At the DFT (r2SCAN) level, Ga₂ErSr₂ [P4/mbm, no. 127] shows a formation energy per atom of -0.32 eV/atom.

As measured, TiTe2 (P-3m1) has a formation enthalpy of -50.9 kcal/mol. According to r²SCAN+D4, 1T-TiTe₂ has a formation energy per atom of -0.83 eV/atom.

At the r²SCAN+rVV10 level, Os₂YSi₂ [I4/mmm, no. 139] shows a formation energy per atom of -0.77 eV/atom.

According to DFT (r2SCAN), HgAu₃Sr₂ [Cm, no. 8] has a formation energy per atom of -0.73 eV/atom.

At the DFT (r2SCAN) level, PtNa₂H₄ [I4/mmm, no. 139] shows a formation energy per atom of -0.44 eV/atom.

According to r²SCAN+rVV10, BeSn(BO3)F [P3] has a formation energy per atom of -2.52 eV/atom.

At the DFT (r2SCAN) level, Hf3Ga [P63/mmc] shows a formation energy per atom of -0.24 eV/atom.

According to DFT (r2SCAN), ordered Ba₀.₅Ca₀.₅RhH₃ [P4/mmm, no. 123] has a formation energy per atom of -0.57 eV/atom.

At the rev-vdW-DF2 level, Sn₄Ti₃Ge₂F₂₄ [C2, no. 5] shows a formation energy per atom of -2.86 eV/atom.

At the DFT (r2SCAN) level, NaMo6S8 [P-3] shows a formation energy per atom of -0.73 eV/atom.

At the DFT (r2SCAN) level, InPt₂Y [P6₃/mmc, no. 194] shows a formation energy per atom of -1.07 eV/atom.

According to DFT (PBEsol), CaRb₂SiO₄ [Pmn2₁, no. 31] has a formation energy per atom of -2.53 eV/atom.